DFT results

BLYP gives Cd4MgS6Zn [#6] an electron effective mass of 0.17 m_e.
GGA-PBE predicts that CdGa2GeO8Zn2 [#8] has an electron effective mass of 0.16 m_e.
revPBE+D3(BJ) predicts that a 2D sheet of InSbSeTe2 [#160] (2-layer) has an electron effective mass of 0.30 m_e.
r²SCAN gives As3Ga2In4P3 [#8] an electron effective mass of 0.05 m_e.
DFT-LDA gives a 2D sheet of PtS4Se4Sn2Zr an electron effective mass of 0.39 m_e.
WC predicts that a 2D sheet of SSeW [#164] (4-layer) has an electron effective mass of 0.54 m_e.
PBE+D3(BJ) gives GaIn3Se3Te [#8] an electron effective mass of 0.07 m_e.
GGA-PBEsol predicts that F8Li7Na [#225] has an electron effective mass of 0.81 m_e.
GGA-PBE predicts that In4P3Sb [I-42m] (remark: doubtful: the gap is so narrow that the bands may be inverted) has an electron effective mass of 0.02 m_e.
r²SCAN predicts that Zr3Si3N8 [R3] has an electron effective mass of 1.09 m_e.
GGA-PBEsol predicts that Al6GaN8Sc [#216] has an electron effective mass of 0.52 m_e.
r2SCAN+rVV10 gives MoO6W [#31] an electron effective mass of 0.82 m_e.
r²SCAN predicts that Na2GeS3 [Cmc21] (remark: doubtful) has an electron effective mass of 1.05 m_e.
r²SCAN gives In2SeTe [#186] an electron effective mass of 0.10 m_e.
GGA-PBEsol predicts that AsN5P2 [#8] has an electron effective mass of 0.81 m_e.
DFT-LDA gives bismuth tribromide (BiBr3) [#12] an electron effective mass of 0.63 m_e.
mBJ predicts that CdCO3 [Pnma] has an electron effective mass of 0.71 m_e.
PBE+D3(BJ) predicts that Cl2N2TiZr [#25] (remark: doubtful) has an electron effective mass of 0.48 m_e.
GGA-PBEsol gives Al3Ga2N6Sc [#12] (remark: doubtful) an electron effective mass of 0.63 m_e.
GGA-PBE gives H2YGaO4 [Pm] an electron effective mass of 0.39 m_e.
GGA-PBE gives BrCl2CsPb perovskite [#123] an electron effective mass of 0.24 m_e.
r²SCAN predicts that ScGaYAlN4 [Pm] has an electron effective mass of 0.32 m_e.
r2SCAN+D3(BJ) gives a 2D sheet of MoSSe3W [#31] (4-layer) an electron effective mass of 0.45 m_e.
GGA-PBEsol gives AlGaIn2N8Sc4 [#8] (remark: doubtful) an electron effective mass of 0.44 m_e.
GGA-PBEsol gives a 2D sheet of Pt2SSeTe2 an electron effective mass of 1.40 m_e.
GGA-PBE gives Na4MoWO8 [F-43m] (remark: doubtful) an electron effective mass of 7.11 m_e.
DFT-LDA predicts that In2N5Sc3 [#139] has an electron effective mass of 0.28 m_e.
GGA-PBEsol predicts that HfO5W [#26] has an electron effective mass of 1.74 m_e.
PBEsol+D3(BJ) gives Bi2Sb4Se6Te3 [#12] (remark: doubtful: the gap is so narrow that the bands may be inverted) an electron effective mass of 0.11 m_e.
LDA+SOC gives BiSbSTe2 [R3m] (remark: doubtful: the gap is so narrow that the bands may be inverted) an electron effective mass of 0.08 m_e.
GGA-PBEsol predicts that CdS4Se2Zn5 [#8] has an electron effective mass of 0.13 m_e.
r2SCAN+D3(BJ) gives a 2D sheet of Ga3In3Se5Te [#8] (1-layer-thick film) an electron effective mass of 0.21 m_e.